Computed values

- α-cristobalite SiO2(101) with 4.9 single silanols per nm², band of the O-H stretch of weakly hydrogen-bonded OH bonded to Si (one mode per cell) at the reacting site after the step Mo(CO)6 → Mo(CO)5* + CO, 1.6 nm² cell: r²SCAN+rVV10 (remark: such values missed their lab check in r2SCAN+rVV10; the product may have lower forms; rough for a hydrogen-bonded group) fundamental frequency in the Morse oscillator model 3621 1/cm